Simulation summary

r2SCAN with half a core hole run on a-InGaZnO4 model prepared by cooling at 270 K/ps, O atom (neighbours Ga at 1.84 Å (which has 4 O), Ga at 1.86 Å (4 O), In at 2.18 Å (5 O)), quenched, defect-free, sample ID 4, 1 eV broadening applied, energy calibrant: measured ZnO peak (remark: such values missed their lab check; a learned potential made the glass) finished: O K-edge XANES onset energy at σ = 0.25 Mb = 532.54 eV, O K-edge XAS centroid (528–548 eV) = 538.89 eV, E_peak of the O K-edge absorption (single peak) = 537.2 eV